First-principles data

DFT-r2SCAN run on tetragonal Mn4W3Ti (space group P-4m2) finished: crystal density = 11.53 g/cm^3, formation energy ΔEcp relative to the most competing phases = 179 meV/atom, cohesive energy = 5.06 eV atom⁻¹, total DOS at the Fermi energy = 0.60 per eV per atom
r2SCAN+rVV10 run on monoclinic Cd2AsSe4F (space group P21/m) finished: volume per atom = 26 Å³ per atom
DFT-r2SCAN run on monoclinic Fe3LaO6(11-1) (space group C2) finished: E_surf = 0.8 J m-2
DFT-r2SCAN run on orthorhombic MoAlO4 (space group Cmmm) finished: incompressibility = 245 GPa
DFT-r2SCAN run on monoclinic Cr16NiBeCd6S32(10-1) (space group Cm) (remark: may be polar) finished: E_surf = 0.9 J m-2
r2SCAN+rVV10 run on Mo3Te5 (space group P-1) finished: crystal density = 7.03 g/cm^3, formation energy ΔEcp relative to the most competing phases = 58 meV/atom, cohesive energy = 4.06 eV atom⁻¹, total DOS at the Fermi energy = 0.41 per eV per atom
DFT-r2SCAN run on trigonal InLiNaGe(0001) (space group P-3m1) finished: workfunction = 2.1 eV
SCAN run on B28C3 (space group P1) finished: heat of formation = 0.0 eV atom⁻¹